Relaxed structures from a DFT study of cyclo[C(CH2CH3)(SiCl2)CHCHCHCH] adsorbed on Ni/Si-terminated NiSi(010) (axes b < a < c)

They can include metastable forms and reference structures, such as a clean host or a free molecule. Learned potentials proposed many of the starting structures, and made any amorphous part.

A slab (C7Cl2H9Ni60Si61), relaxed in rev-vdW-DF2 with the first 48 atoms held:
139
Lattice="15.2252 0 0 -4.7476 11.3801 0 0 0 25" pbc="T T F"
Ni 6.304 1.151 6
Ni 13.917 1.151 6
Ni 0.941 2.584 6
Ni 8.554 2.584 6
Si 3.21 2.788 6
Si 10.822 2.788 6
Si -1.292 3.429 6
Si 6.32 3.429 6
Ni 2.184 4.944 6
Ni 9.797 4.944 6
Ni 4.434 6.378 6
Ni 12.046 6.378 6
Si -0.91 6.582 6
Si 6.702 6.582 6
Si 2.2 7.222 6
Si 9.813 7.222 6
Ni -1.936 8.738 6
Ni 5.677 8.738 6
Ni 0.314 10.171 6
Ni 7.926 10.171 6
Si 2.582 10.375 6
Si 10.195 10.375 6
Si -1.92 11.015 6
Si 5.693 11.015 6
Si 4.785 0.365 7.682
Si 12.397 0.365 7.682
Si 0.283 1.005 7.682
Si 7.895 1.005 7.682
Ni 2.552 1.209 7.682
Ni 10.164 1.209 7.682
Ni 4.801 2.643 7.682
Ni 12.414 2.643 7.682
Si 0.665 4.158 7.682
Si 8.277 4.158 7.682
Si 3.775 4.798 7.682
Si 11.388 4.798 7.682
Ni -1.569 5.003 7.682
Ni 6.044 5.003 7.682
Ni 0.681 6.436 7.682
Ni 8.294 6.436 7.682
Si 4.157 7.952 7.682
Si 11.77 7.952 7.682
Si -0.345 8.592 7.682
Si 7.268 8.592 7.682
Ni 1.924 8.796 7.682
Ni 9.537 8.796 7.682
Ni -3.439 10.229 7.682
Ni 4.174 10.229 7.682
Ni 13.896 1.163 9.348
Si 3.158 2.822 9.312
Si 6.352 3.394 9.31
Ni 2.148 4.949 9.349
Si 6.648 6.608 9.303
Si 9.856 7.158 9.292
Ni -1.926 8.719 9.343
Ni 5.644 8.759 9.348
Si 10.149 10.426 9.3
Si -1.888 10.993 9.314
Ni 6.319 1.125 9.358
Ni 0.894 2.599 9.441
Ni 8.569 2.555 9.379
Si 10.831 2.749 9.37
Si -1.299 3.442 9.355
Ni 9.817 4.895 9.396
Ni 12.068 6.342 9.366
Ni 4.389 6.378 9.366
Si -0.891 6.572 9.371
Si 2.166 7.222 9.368
Ni 0.32 10.157 9.356
Ni 7.892 10.19 9.375
Si 2.586 10.363 9.359
Si 5.685 11.054 9.404
Ni 4.787 2.66 10.906
Ni 6.026 4.987 10.929
Ni 8.272 6.443 10.911
Ni 9.538 8.771 10.863
Ni -3.453 10.238 10.898
Si 4.763 0.394 11.004
Ni 2.533 1.197 10.957
Ni 12.436 2.649 11.035
Si 8.225 4.177 11
Si 3.742 4.775 11.047
Si 11.741 7.978 10.975
Si 7.273 8.538 10.977
Si 12.5 0.392 11.136
Si 0.227 0.934 11.083
Si 7.929 1.028 11.092
Si 0.708 4.219 11.126
Si 11.425 4.762 11.102
Ni -1.536 4.991 11.077
Ni 0.659 6.477 11.11
Si 4.177 7.961 11.055
Si -0.358 8.634 11.077
Ni 1.93 8.781 11.063
Ni 4.141 10.235 11.069
Ni 10.233 1.199 11.188
Ni 9.707 4.981 12.503
Ni 11.94 6.429 12.546
Ni 7.995 10.016 12.52
Ni 6.225 1.216 12.556
Ni 1.011 2.494 12.6
Ni 8.509 2.64 12.577
Si 3.301 2.761 12.641
Si -1.21 3.282 12.636
Ni 4.483 6.305 12.555
Si -1.066 6.744 12.635
Si 2.357 7.141 12.639
Si 9.803 7.274 12.618
Ni 5.726 8.601 12.587
Ni -2.069 8.803 12.566
Ni 0.231 10.216 12.583
Si 5.82 10.823 12.592
Si -1.899 11.056 12.644
Si 6.359 3.496 12.67
Ni 2.251 4.843 12.744
Si 6.766 6.546 12.667
Si 10.28 10.23 12.656
Si 2.465 10.503 12.662
Si 10.806 2.918 12.785
Ni 14.009 0.962 12.872
C 11.957 2.698 14.35
C 13.266 3.551 14.402
C 12.534 1.312 14.505
H 11.902 0.423 14.557
H 13.106 4.605 14.665
Si 0.791 2.928 14.773
C 13.826 1.346 15.005
Cl 1.469 4.946 15.143
H 11.306 2.921 15.223
C -1.019 2.78 15.368
H 14.322 0.487 15.465
Cl 1.921 1.775 16.107
H -1.647 5.159 16.804
C 13.906 2.993 16.869
H 12.854 2.695 17.036
H -0.707 2.283 17.449
C -1.108 4.409 17.404
H -0.047 4.69 17.416
H -1.483 4.479 18.435

A slab (C7Cl2H9Ni60Si61), relaxed in rev-vdW-DF2 with the first 48 atoms held:
139
Lattice="15.2252 0 0 -4.7476 11.3801 0 0 0 25" pbc="T T F"
Ni 6.304 1.151 6
Ni 13.917 1.151 6
Ni 0.941 2.584 6
Ni 8.554 2.584 6
Si 3.21 2.788 6
Si 10.822 2.788 6
Si -1.292 3.429 6
Si 6.32 3.429 6
Ni 2.184 4.944 6
Ni 9.797 4.944 6
Ni 4.434 6.378 6
Ni 12.046 6.378 6
Si -0.91 6.582 6
Si 6.702 6.582 6
Si 2.2 7.222 6
Si 9.813 7.222 6
Ni -1.936 8.738 6
Ni 5.677 8.738 6
Ni 0.314 10.171 6
Ni 7.926 10.171 6
Si 2.582 10.375 6
Si 10.195 10.375 6
Si -1.92 11.015 6
Si 5.693 11.015 6
Si 4.785 0.365 7.682
Si 12.397 0.365 7.682
Si 0.283 1.005 7.682
Si 7.895 1.005 7.682
Ni 2.552 1.209 7.682
Ni 10.164 1.209 7.682
Ni 4.801 2.643 7.682
Ni 12.414 2.643 7.682
Si 0.665 4.158 7.682
Si 8.277 4.158 7.682
Si 3.775 4.798 7.682
Si 11.388 4.798 7.682
Ni -1.569 5.003 7.682
Ni 6.044 5.003 7.682
Ni 0.681 6.436 7.682
Ni 8.294 6.436 7.682
Si 4.157 7.952 7.682
Si 11.77 7.952 7.682
Si -0.345 8.592 7.682
Si 7.268 8.592 7.682
Ni 1.924 8.796 7.682
Ni 9.537 8.796 7.682
Ni -3.439 10.229 7.682
Ni 4.174 10.229 7.682
Ni 13.932 1.13 9.341
Si 10.768 2.843 9.295
Si -1.246 3.401 9.306
Si -0.968 6.608 9.316
Si 2.245 7.166 9.301
Ni 0.278 10.181 9.347
Si 2.532 10.415 9.293
Si 5.741 10.945 9.284
Ni 6.273 1.177 9.361
Ni 0.967 2.565 9.362
Ni 8.51 2.612 9.399
Si 3.246 2.776 9.399
Si 6.302 3.465 9.397
Ni 2.209 4.909 9.385
Ni 9.76 4.953 9.354
Ni 4.456 6.341 9.353
Ni 11.993 6.381 9.414
Si 6.717 6.548 9.37
Si 9.797 7.228 9.356
Ni 5.688 8.677 9.391
Ni -1.97 8.752 9.358
Ni 7.944 10.134 9.357
Si 10.207 10.37 9.362
Si -1.944 11.028 9.37
Ni 10.177 1.183 10.85
Ni 12.406 2.647 10.875
Ni -1.58 4.976 10.941
Ni 0.657 6.453 10.919
Ni 1.934 8.775 10.874
Ni 4.157 10.214 10.881
Si 12.371 0.389 10.971
Si 7.92 0.937 10.974
Si 0.623 4.181 11.001
Si 4.128 7.912 11.037
Si -0.328 8.579 10.992
Si 4.805 0.382 11.072
Si 0.272 1.037 11.082
Ni 2.566 1.186 11.092
Ni 4.799 2.678 11.146
Si 11.332 4.721 11.07
Si 3.846 4.878 11.124
Ni 6.119 5.014 11.149
Ni 8.295 6.453 11.06
Si 11.748 8 11.086
Si 7.277 8.581 11.097
Ni 9.535 8.795 11.056
Ni -3.473 10.265 11.092
Si 8.372 4.195 11.181
Ni 8.642 2.412 12.516
Ni 2.092 5.012 12.516
Ni 12.067 6.302 12.464
Ni 5.568 8.814 12.511
Ni 0.392 10.081 12.539
Ni 6.387 0.987 12.574
Ni 13.783 1.218 12.562
Ni 0.844 2.626 12.583
Si 10.926 2.649 12.641
Si 3.068 2.921 12.634
Si -0.901 6.601 12.617
Si 9.881 7.088 12.632
Si 2.175 7.309 12.639
Ni -1.901 8.665 12.572
Ni 7.811 10.231 12.554
Si 10.034 10.521 12.638
Si 5.675 11.098 12.629
Si 6.474 3.261 12.672
Si -1.288 3.481 12.661
Ni 4.361 6.456 12.747
Si 2.682 10.304 12.662
Si -1.765 10.908 12.665
Si 6.694 6.763 12.78
Ni 9.9 4.724 12.893
C 9.189 7.113 14.413
C 7.673 6.73 14.495
Si 6.237 4.221 14.764
C 9.922 5.831 14.762
C 9.035 4.795 15.003
Cl 4.489 5.455 15.007
H 10.984 5.821 15.018
H 9.47 7.98 15.03
H 7.124 7.491 15.075
C 7.657 5.371 15.28
H 9.335 3.833 15.425
Cl 5.998 2.711 16.18
C 7.528 5.602 16.825
H 6.485 5.896 17.036
H 8.269 7.652 17.077
H 7.679 4.632 17.326
H 9.521 6.401 17.28
C 8.462 6.637 17.452
H 8.3 6.655 18.539

A slab (C7Cl2H9Ni60Si61), relaxed in rev-vdW-DF2 with the first 48 atoms held:
139
Lattice="15.2252 0 0 -4.7476 11.3801 0 0 0 25" pbc="T T F"
Ni 6.304 1.151 6
Ni 13.917 1.151 6
Ni 0.941 2.584 6
Ni 8.554 2.584 6
Si 3.21 2.788 6
Si 10.822 2.788 6
Si -1.292 3.429 6
Si 6.32 3.429 6
Ni 2.184 4.944 6
Ni 9.797 4.944 6
Ni 4.434 6.378 6
Ni 12.046 6.378 6
Si -0.91 6.582 6
Si 6.702 6.582 6
Si 2.2 7.222 6
Si 9.813 7.222 6
Ni -1.936 8.738 6
Ni 5.677 8.738 6
Ni 0.314 10.171 6
Ni 7.926 10.171 6
Si 2.582 10.375 6
Si 10.195 10.375 6
Si -1.92 11.015 6
Si 5.693 11.015 6
Si 4.785 0.365 7.682
Si 12.397 0.365 7.682
Si 0.283 1.005 7.682
Si 7.895 1.005 7.682
Ni 2.552 1.209 7.682
Ni 10.164 1.209 7.682
Ni 4.801 2.643 7.682
Ni 12.414 2.643 7.682
Si 0.665 4.158 7.682
Si 8.277 4.158 7.682
Si 3.775 4.798 7.682
Si 11.388 4.798 7.682
Ni -1.569 5.003 7.682
Ni 6.044 5.003 7.682
Ni 0.681 6.436 7.682
Ni 8.294 6.436 7.682
Si 4.157 7.952 7.682
Si 11.77 7.952 7.682
Si -0.345 8.592 7.682
Si 7.268 8.592 7.682
Ni 1.924 8.796 7.682
Ni 9.537 8.796 7.682
Ni -3.439 10.229 7.682
Ni 4.174 10.229 7.682
Ni 6.271 1.157 9.347
Si 10.771 2.813 9.306
Si -1.252 3.367 9.294
Ni 2.193 4.926 9.344
Ni 9.765 4.964 9.348
Si -0.956 6.629 9.301
Si 2.23 7.2 9.316
Ni -1.956 8.747 9.348
Si 2.532 10.406 9.315
Si 5.723 10.982 9.312
Ni 13.935 1.103 9.395
Ni 0.962 2.549 9.364
Ni 8.511 2.585 9.365
Si 3.228 2.781 9.369
Si 6.288 3.429 9.367
Ni 4.441 6.364 9.355
Ni 12.012 6.395 9.376
Si 6.706 6.57 9.359
Si 9.808 7.259 9.403
Ni 5.692 8.713 9.358
Ni 7.94 10.143 9.378
Ni 0.267 10.184 9.448
Si 10.201 10.337 9.368
Si -1.927 11.027 9.353
Ni 10.146 1.194 10.934
Ni 12.391 2.651 10.919
Ni -1.568 4.977 10.869
Ni 0.665 6.442 10.904
Ni 4.161 10.247 10.913
Si 12.346 0.384 11.001
Si 7.862 0.987 11.046
Si 0.635 4.182 10.976
Si 11.392 4.747 10.981
Si 4.139 7.98 11.005
Ni 1.907 8.779 10.963
Ni -3.417 10.236 11.03
Si 4.821 0.437 11.113
Si 0.319 0.971 11.097
Ni 2.581 1.2 11.072
Ni 4.779 2.688 11.106
Si 8.294 4.165 11.056
Si 3.763 4.84 11.075
Ni 6.051 4.987 11.062
Ni 8.264 6.441 11.065
Si 11.878 7.98 11.14
Si -0.407 8.511 11.084
Si 7.305 8.612 11.089
Ni 9.609 8.785 11.184
Ni 13.832 1.185 12.502
Ni 0.838 2.632 12.546
Ni 12.112 6.226 12.525
Ni 8.596 2.513 12.56
Si 3.058 2.946 12.636
Si 6.47 3.352 12.65
Si -1.297 3.477 12.621
Ni 9.84 4.812 12.588
Ni 2.054 5.002 12.566
Ni 4.359 6.418 12.582
Si 9.937 7.034 12.594
Si 2.229 7.251 12.639
Ni 5.606 8.797 12.556
Ni 0.375 10.09 12.563
Ni 7.888 10.224 12.575
Si 2.663 10.358 12.634
Si -1.842 10.872 12.634
Ni 6.36 1.054 12.737
Si 10.877 2.756 12.669
Si -0.829 6.432 12.666
Si 6.594 6.705 12.665
Si 5.737 11.075 12.669
Si 10.187 10.505 12.777
Ni -1.84 8.544 12.883
C -3.893 10.295 14.347
C -2.577 11.141 14.411
C -3.328 8.909 14.532
H 11.262 8.022 14.569
H 2.02 0.815 14.685
Si 0.176 10.492 14.731
C -2.048 8.939 15.055
Cl 5.56 1.116 15.205
H 10.666 10.528 15.201
C -1.626 10.365 15.366
H -1.559 8.076 15.513
Cl 1.323 9.281 16.002
C -1.732 10.71 16.869
H 3.426 0.345 17.011
H 0.953 0.042 17.072
H -3.605 9.669 17.339
H -1.063 10.03 17.421
C -3.131 10.651 17.488
H -3.065 10.824 18.571
